Computed values

| formula | system | theory | remark | result |
|---|---|---|---|---|
| non-crystalline In–Ga–Zn oxide with [In]:[Ga]:[Zn] = 1:1:4 | Zn atom (bonded to 4 O at 1.94 to 2.09 Å) (the higher in coupling of 2 such), defect-free, melt-quenched sample 3 | r2SCAN meta-GGA | such values missed their lab check; a learned potential made the glass | C_Q (e²qQ/h) of ⁶⁷Zn 21.5 MHz; electric field gradient asymmetry parameter 0.39 |
| non-crystalline In–Ga–Zn oxide with [In]:[Ga]:[Zn] = 2:1:2 | Zn atom (bonded to 4 O at 1.91 to 1.99 Å), defect-free, melt-quenched sample 1 | HSE06 on r2SCAN geometries | such values missed their lab check; a learned potential made the glass | C_Q (e²qQ/h) of ⁶⁷Zn -10.5 MHz |